Computed values

a-SiO2 (4.1 OH/nm²), dimethylbis(methylcyclopentadienyl)hafnium adsorbed on a full inhibitor layer of acetic acid (bound by AcOH + OH* → C2H3O2* + H2O; 3.4 per nm²), less one molecule per cell,, simulation cell cross-section 1.45 nm² by ωB97M-V//r2SCAN+rVV10 (remark: not checked against measurements; one patch of a glass that a learned potential made; the slab has a lower form) => molecular adsorption energy (negative if bound) -0.90 eV